First-principles data

Calculations on AgRhF7 in Pnma with r2SCAN yield an average volume per atom of 15.3 Å³ per atom.
With r2SCAN, we obtain for MgRh4CuGa2 intermetallic in P4/mmm, no. 123 a maximum ρλ over the transport axes of 12.6 ×10⁻¹⁶ Ω m².
Calculations on rubidium uranium sulfide (Rb4US5) in I4, no. 79 with r2SCAN+rVV10 yield a density of states effective mass for electrons of 36 mₑ, a N_c at 300 K of 5.3e+21 cm⁻³, an energy difference between the first and second conduction bands of 0.15 eV, an effective mass of a hole (m*_h) of 8.8 mₑ, a m*_DOS,h of 6.4 mₑ and a 300 K effective density of valence-band states N_V of 4.1e+20 cm⁻³.
Calculations on scheelite-type GeO4U with r2SCAN+U yield an average Bader volume of U of 15.8 Å³, an average Bader volume of Ge of 7.2 Å³ and an average Bader volume of O of 12.6 Å³.
Calculations on Ti5Nb2 intermetallic in C2/c, no. 15 with r2SCAN yield a Ti 3d partial density of states at the Fermi level per eV per Ti atom of 0.95 and a Nb 4d partial density of states at the Fermi level per eV per Nb atom of 0.72.
Calculations on the 99Ru nuclear gamma resonance (NGR) spectrum of Hf2RuIn intermetallic in P4/mmm, no. 123 with r2SCAN yield a Ru Mössbauer shift δ (w.r.t. Ru metal) of 0.04 mm/s, a quadrupole coupling eQV_zz at the Ru site of 0.25 mm/s, an EFG tensor eigenvalue V_zz for Ru of 3.23 ×10²¹ V/m² and a ruthenium electric field gradient (EFG) asymmetry parameter of 0.00.
With r2SCAN, we obtain for BaO24P6Sn4 in R-3, no. 148 a C11 of 112 GPa, a C12 of 17.1 GPa, a C13 of 54.0 GPa, a C33 of 180 GPa, a C44 of 65.9 GPa and a C14 of -8.2 GPa.
Calculations on sodium calcium uranium telluride (Na2CaUTe4) in P2/m, no. 10 with r2SCAN+rVV10 yield an average Bader volume of Na of 10.2 Å³, an average Bader volume of Ca of 14.6 Å³, an average Bader volume of U of 23.0 Å³ and an average Bader volume of Te of 49.3 Å³.
Calculations on actinium uranium neptunium oxide (Ac2UNpO8) in P-1, no. 2 with r2SCAN yield a nearest-neighbour Np–O distance of 2.10 angstrom, a nearest-neighbour U–O distance of 2.11 angstrom and a nearest-neighbour Ac–O distance of 2.53 angstrom.
With r2SCAN+rVV10, we obtain for actinium magnesium phosphide (AcMg3P3) in R-3, no. 148 a m_e* of 0.53 mₑ.
With r2SCAN, we obtain for Zr3Ni2RuGa3 intermetallic in P-62m, no. 189 a Zr 4d partial density of states at the Fermi level per eV per Zr atom of 0.34, a Ni 3d partial density of states at the Fermi level per eV per Ni atom of 0.23, a Ru 4d partial density of states at the Fermi level per eV per Ru atom of 0.35, a Ga 4s partial density of states at the Fermi level per eV per Ga atom of 0.012 and a Ga 4p partial density of states at the Fermi level per eV per Ga atom of 0.19.
With r2SCAN, we obtain for La6N3S2Se in C2/m, no. 12 a C44 of 65.7 GPa, a C55 of 45.4 GPa, a C66 of 43.5 GPa, a C15 of 9.6 GPa, a C25 of -4.3 GPa and a C35 of -10.5 GPa.
With r2SCAN, we obtain for LiPdPtGa intermetallic in I-4m2, no. 119 a maximum ρλ over the transport axes of 17.0 ×10⁻¹⁶ Ω m².
With r2SCAN, we obtain for As2CaO6Rb3 in P-3m1, no. 164 a Rb 4p orbital occupancy per atom of 6.0, a barycentre of the filled part of the Rb 4p band referenced to the Fermi energy of -10.02 eV, an As 4s orbital occupancy per atom of 1.0, a barycentre of the filled part of the As 4s band referenced to the Fermi energy of -7.65 eV, an As 4p orbital occupancy per atom of 1.8 and a barycentre of the filled part of the As 4p band referenced to the Fermi energy of -4.07 eV.
Calculations on Na2MnPa2Se6 in C2/m with r2SCAN+rVV10 yield a nearest-neighbour Mn–Se distance of 2.73 angstrom, a nearest-neighbour Pa–Se distance of 2.85 angstrom and a nearest-neighbour Na–Se distance of 2.98 angstrom.
With r2SCAN+rVV10, we obtain for cesium copper niobium sulfide (Cs2CuNbS4) in Fddd, no. 70 a m_e* of 2.50 mₑ.
Calculations on AtLa3O4 in P4/mmm, no. 123 with r2SCAN yield a m_e* of 1.30 mₑ.
With r2SCAN, we obtain for Pd3Au5 intermetallic in Cmmm, no. 65 a C11 of 188 GPa, a C12 of 157 GPa, a C13 of 159 GPa, a C22 of 195 GPa, a C23 of 139 GPa and a C33 of 195 GPa.
Calculations on BaDyFe2O5 in Pmma with HSE06 (remark: 4f moments left out) yield a magnitude of the largest Fe magnetic moment within atomic spheres of 3.79 Bohr magnetons and a magnitude of the largest O magnetic moment within atomic spheres of 0.14 Bohr magnetons.
With r2SCAN, we obtain for ordered CuGaTe0.5Se1.5 in C2, no. 5 a ΔE(VB1–VB2) of 0.02 eV.
With r2SCAN, we obtain for ScPt3Ga2 intermetallic in P63/mmc, no. 194 a computed band gap with SOC of 0.00 eV.
With r2SCAN+rVV10, we obtain for C16H18Br2N2Zn in P21/m, no. 11 a magnitude of e²qQ/h at the Br site of 185 MHz and a frequency of the uppermost Br NQR line of 92.5 MHz.
Calculations on lithium bismuth iodide (LiBiI4) in P2/m, no. 10 with r2SCAN+rVV10 yield an average Bader volume of Li of 4.2 Å³, an average Bader volume of Bi of 24.2 Å³ and an average Bader volume of I of 48.7 Å³.
Calculations on rubidium palladium fluoride (Rb2PdF6) in P63mc, no. 186 with r2SCAN shifted to the HSE06 gap yield a threshold energy for direct absorption of 1 per micrometer of 4.70 eV, a computed offset of the absorption onset above the band gap of 0.02 eV, a threshold energy for direct absorption of 10 per micrometer of 6.35 eV, a direct absorption coefficient at 589 nm of 0.00 per μm and a photovoltaic efficiency limit of a 0.5 μm film from direct optical transitions of 0.0 %.
Calculations on CuNdSSe2Sr in Cmcm, no. 63 with r2SCAN shifted to the HSE06 gap yield a refractive index at 589 nm for light polarized along a of 2.81, a refractive index along the b axis at 589 nm of 2.73 and an index of refraction for c-polarized light (589 nm) of 2.77.
With r2SCAN, we obtain for potassium thallium chromium oxide (KTlCr2O8) in P-3, no. 147 an energy above the convex hull of 10 meV/atom, a cohesive energy E_c of 4.40 eV/atom, a crystal density of 4.22 g cm⁻³ and a formation energy per atom including spin-orbit coupling of -1.669 eV/atom.
Calculations on GeHf3Ru3Si2 in P-62m, no. 189 with r2SCAN yield a C11 of 355 GPa, a C12 of 129 GPa, a C13 of 156 GPa, a C33 of 298 GPa and a C44 of 126 GPa.
With r2SCAN, we obtain for TiNbCo2 intermetallic in P4/mmm, no. 123 a plasma frequency of 4.08 eV, a √⟨v_F²⟩ of 3.65 ×10⁵ m/s, a resistivity–mean free path product (ρλ) of 13.0 ×10⁻¹⁶ Ω m², a minimum plasma frequency of 4.02 eV, a largest intraband plasma frequency of 4.11 eV and a ρλ along the most favorable axis of 12.6 ×10⁻¹⁶ Ω m².
With r2SCAN, we obtain for Ca3Mg3In2Ga intermetallic in P-62m, no. 189 a density of states at the Fermi level of 0.61 per eV per atom.
With r2SCAN, we obtain for magnesium tantalum sulfide (MgTa2S4) in Imm2, no. 44 a m_e*[010] of 0.36 mₑ, a c-axis electron effective mass of 0.57 mₑ and an effective electron mass in the a direction of 0.62 mₑ.
With r2SCAN+rVV10, we obtain for Rb2BaO2 in P21/c a nearest-neighbour Ba–O distance of 2.49 angstrom and a nearest-neighbour Rb–O distance of 2.76 angstrom.
With r2SCAN, we obtain for Zr3Au2Zn intermetallic in P4/mmm, no. 123 a Zr 4d orbital occupancy per atom of 3.2, a barycentre of the filled part of the Zr 4d band referenced to the Fermi energy of -2.13 eV, an Au 5d orbital occupancy per atom of 9.5, a barycentre of the filled part of the Au 5d band referenced to the Fermi energy of -5.27 eV, a Zn 3d orbital occupancy per atom of 9.9 and a barycentre of the filled part of the Zn 3d band referenced to the Fermi energy of -7.43 eV.